4H-AgI, freestanding sheet, 4 layers by rVV10 → calculated Eg 1.32 eV; vs measured: bulk AgI (wurtzite, P63mc): band gap = 2.8 eV (300 K)
Tl4CdHgSe4 (P2/m) by PBEsol+D3 → calculated Eg 0.43 eV
Li4SrBi2 (R-3m), (11-20) face, 11.9 Å film by PBEsol → calculated Eg 0.64 eV
Y3C (Immm), (010) face, 5.0 Å film by r2SCAN → calculated Eg 0.00 eV
ZrRhCuIn, (110) film, about 9 Å thick, with Ag for the outermost Cu by HSE12+SOC → calculated Eg 0.00 eV
MgYSc4 (P4/mmm), (101) face, 9.6 Å film by r²SCAN+D3(BJ)+SOC → calculated Eg 0.00 eV
Pt3Cu4 (R3) by r2SCAN → calculated Eg 0.00 eV
thortveitite-type Ca2As2O7 (C2/m), (110) surface, 5.5 Å film by PBEsol (remark: doubtful: the cells may differ in a second way, such as a distortion that only some of them made, so their differences needn't come from the stated change) → calculated Eg 3.63 eV